Simulation summary

DFT (r2SCAN) gives an added helium atom in amorphous Ta₂N (in one cell, at the most stable site, with nearby atoms Ta 2.20, N 2.23, N 2.40, N 2.49, Ta 2.78 Å away) (remark: a learned potential made the glass) a vibration frequency of the softest of the three helium modes in a static host of 348 cm-1, a He local vibrational mode (LVM) frequency (middle of three, fixed host) of 407 cm-1 and a vibration frequency of the stiffest of the three helium modes in a static host of 529 cm-1.